Simulation summary

Calculations on the neutral point defect Ni_Ge (9-fold site) in Hf₂TiNi₄Ge₄ (space group Immm) (33 atoms per supercell) with vdW-DF3-opt2 yield a density of states within about 0.4 eV of the Fermi level of 0.553 states/eV per atom.

Calculations on HfTi15Zn8N8 (space group P3m1) with DFT (r2SCAN) yield a density of states within about 0.4 eV of the Fermi level of 0.483 states/eV per atom.

Calculations on the point defect Al_Ga in MgAu₂Ga (space group P6₃/mmc) (1-in-8 replacement) with vdW-DF2 yield a density of states within about 0.4 eV of the Fermi level of 0.224 states/eV per atom.

Calculations on Mg₄ZrNb₃N₈ (space group R-3m) with r2SCAN+SOC yield a density of states within about 0.4 eV of the Fermi level of 0.272 states/eV per atom.

With r2SCAN+SOC, we obtain for a neutral Sb-on-Fe antisite in BaFe4Sb12 (space group Im-3) (34-atom cell) a density of states within about 0.4 eV of the Fermi level of 0.275 states/eV per atom, a net spin moment of the cell of 1.033 μB, a largest spin moment on one atom of 0.522 μB and a largest orbital moment on one atom, in size of 0.054 μB.

With DFT-LDA, we obtain for the point defect Pt_Ru (site 5 of 8) in Ru₄IrNi₂ (space group P3m1) (12.5% Pt doping) a density of states within about 0.4 eV of the Fermi level of 1.180 states/eV per atom.

With DFT (r2SCAN), we obtain for the neutral point defect Mn_Zn in TaMn₄Zn (space group F-43m) (24 atoms per supercell) (remark: doubtful: the cells may be in different spin or electronic states, so their differences needn't come from the stated change) a density of states within about 0.4 eV of the Fermi level of 0.713 states/eV per atom, a spin polarisation near the Fermi level of 15.99 % and a net spin moment of the cell of 13.12 μB.

Calculations on the neutral point defect Mgᵢ in Ba₂MgAu₄Ge₃ (space group P-4m2) (30 atoms per supercell) with DFT (r2SCAN) yield a density of states within about 0.4 eV of the Fermi level of 0.367 states/eV per atom.

Calculations on the point defect Li_W in orthorhombic WP₂ (1-in-12 replacement) with vdW-DF-cx yield a density of states within about 0.4 eV of the Fermi level of 0.223 states/eV per atom.

With r2SCAN+SOC, we obtain for Ti₃B₄ (space group C2/m) a density of states within about 0.4 eV of the Fermi level of 0.367 states/eV per atom.

Calculations on the point defect Pt_Rh in Y₂RhSi₂ (space group C2/m) (1-in-6 replacement) with HISS yield a density of states within about 0.4 eV of the Fermi level of 0.335 states/eV per atom.

With MS2, we obtain for the neutral point defect v_Pd (11-fold site) in TiPd₅Si (space group P4/mmm) (28 atoms per supercell) a density of states within about 0.4 eV of the Fermi level of 0.526 states/eV per atom.

Calculations on MoRu₅ (space group Amm2) with HSE12s yield a density of states within about 0.4 eV of the Fermi level of 0.676 states/eV per atom.

Calculations on Ca2Pt3CuAs4 (space group C222) with optPBE-vdW yield a density of states within about 0.4 eV of the Fermi level of 0.353 states/eV per atom.

With LAK, we obtain for a neutral Mg vacancy (site 5 of 5) in CaMg14Hf (space group P4/mmm) (32-atom cell) a density of states within about 0.4 eV of the Fermi level of 0.516 states/eV per atom.

With DFT (PBEsol), we obtain for the neutral point defect Va_N in V₂ZnN (space group R-3m) (28 atoms per supercell) a density of states within about 0.4 eV of the Fermi level of 0.683 states/eV per atom.

With DFT-LDA, we obtain for TiAg₂F₈ (space group P-3m1) a density of states within about 0.4 eV of the Fermi level of 0.217 states/eV per atom.

Calculations on LaAl₃Ge₂ (space group P6₃/mmc) with hybrid DFT (HSE06) (remark: doubtful) yield a density of states within about 0.4 eV of the Fermi level of 0.372 states/eV per atom.

Calculations on Sr₂Pd₄Sn₃As (space group P-4m2) with DFT (PBEsol) yield a density of states within about 0.4 eV of the Fermi level of 0.512 states/eV per atom.

With WC, we obtain for Pd3S (space group Cmcm) a density of states within about 0.4 eV of the Fermi level of 0.557 states/eV per atom.

With DFT (r2SCAN), we obtain for the neutral point defect v_Ge in Ba₂Rh₅Ge₄ (space group Fmmm) (33 atoms per supercell) a density of states within about 0.4 eV of the Fermi level of 0.370 states/eV per atom.

With DFT (PBEsol), we obtain for GaAl₅ (space group P-3m1) a density of states within about 0.4 eV of the Fermi level of 0.414 states/eV per atom.

With rMS-RPBEl, we obtain for Pd substituting for Si in Y5Si3 (space group P63/mcm) (1 in 12) a density of states within about 0.4 eV of the Fermi level of 0.666 states/eV per atom.

With rVV10, we obtain for PuTe₂ (space group P4/nmm) a density of states within about 0.4 eV of the Fermi level of 1.690 states/eV per atom, a spin polarisation near the Fermi level of 90.58 % and a largest spin moment on one atom of 5.014 μB.

With hybrid DFT (HSE06), we obtain for Li₂ReO₃ (space group R-3c) a density of states within about 0.4 eV of the Fermi level of 0.002 states/eV per atom and a largest spin moment on one atom of 1.840 μB.

With r2SCAN+rVV10, we obtain for the neutral point defect Nᵢ in PdZn₃ (space group C2/m) (32 atoms per supercell) a density of states within about 0.4 eV of the Fermi level of 0.254 states/eV per atom.

With WC, we obtain for La5Zn2Sn (space group I4/mcm) a density of states within about 0.4 eV of the Fermi level of 1.256 states/eV per atom.

With SOGGA, we obtain for ScGeTe₄ (space group Cmc2₁) a density of states within about 0.4 eV of the Fermi level of 0.424 states/eV per atom.

Calculations on Sc₂Pt₃Sn (space group P-3m1) with DFT (PBEsol) yield a density of states within about 0.4 eV of the Fermi level of 0.485 states/eV per atom, a shear modulus (Hill average) of 26.55 GPa, a Young's modulus (Hill average) of 75.24 GPa, an elastic constant C11 of 224.5 GPa, an elastic constant C12 of 134.3 GPa and an elastic constant C13 of 110.0 GPa.

With DFT (r2SCAN), we obtain for NbPdGe (space group Pnma) a density of states within about 0.4 eV of the Fermi level of 0.543 states/eV per atom.

Calculations on C substituting for N in Ba6PdN (space group R-3) (1 in 4) with hybrid DFT (HSE06) yield a density of states within about 0.4 eV of the Fermi level of 0.806 states/eV per atom.

With r2SCAN+rVV10, we obtain for the point defect Cl_S (site 2 of 6) in NbSn₄S₆Se₄ (space group P3m1) (1-in-24 replacement) a density of states within about 0.4 eV of the Fermi level of 0.237 states/eV per atom.